We ran r2SCAN+rVV10 on the copper telluride CuTe3 (Im-3m) and found that its net magnetic moment μ is 0.00 Bohr magnetons per atom.

We ran HSE06+D3 on Ag2ZnGeTe4 (P3m1) and found that its average volume per atom is 25.9 A^3/atom.

Measurements on Gd2Ti2O7 (Fd-3m) find a density of 6660 kg/m³. When Gd2Ti2O7 pyrochlore is calculated with r2SCAN+U, the volumetric mass density is 6.56 g/cm3 and the decomposition energy (negative if stable) is -16 meV/atom.

We ran DFT (r2SCAN) on CuCd2Se2I (P3m1) and found that its volumetric mass density is 5.55 g/cm3, its decomposition energy (negative if stable) is 42 meV/atom and its cohesive energy (E_coh) is 2.62 eV atom⁻¹.

We ran phonons alone in r2SCAN, at 300 K on the hafnium titanium oxide HfTi5O6 (P-62m) and found that its electron MFP at 300 K is 25.4 nm.

When K2LiSi4As5Te2 (Cmc21) is calculated with DD-RSH-CAM with spin-orbit coupling, the computed bandgap energy is 2.03 eV.

We ran r2SCAN with the coupling to phonons on ScNiIn intermetallic (P-62m) and found that its r2SCAN Sommerfeld coefficient is 10.85 mJ/(mol K²).

We ran DFT (r2SCAN) on the dysprosium iron boride DyFeB4 (Cmmm) and found that its average volume per atom is 9.5 A^3/atom.

We ran hybrid DFT (HSE06) on CaZr2O2N2 (Pnma) and found that its computed minimum direct band gap is 3.87 eV.

When Zn3Al intermetallic (R-3m) is calculated with r2SCAN, from the Fermi surface, the average Drude plasma frequency is 9.56 eV.

When the (11-20) face of NF3 (P63) is calculated with r2SCAN+rVV10, the E_surf is 0.08 J/m².

When the silver iodide AgI (P63mc) is calculated with a thermal average over PBEsol's bands (fitted to HSE06's, with spin-orbit coupling), the conduction-band conductivity mass m*σ based on HSE06 band energies is 0.261 m0.

When the cesium copper sulfide CsCu4S3 (P4/mmm) is calculated with optB86b-vdW, the computed bandgap energy is 0.00 eV.

We ran DFT (r2SCAN) on Sr3LaGe4O12 (Im-3m) and found that its E_f is -2.48 eV atom⁻¹.

When the lead arsenide Pb3As2 (R-3m) is calculated with r2SCAN, with independent particles, the film extinction coefficient at 193 nm is 1.68 and the n (film, λ = 193 nm) is 0.81.

When Cu2Zn2Ga intermetallic (P-3m1) is calculated with DFT (r2SCAN), the average volume per atom is 14.3 A^3/atom.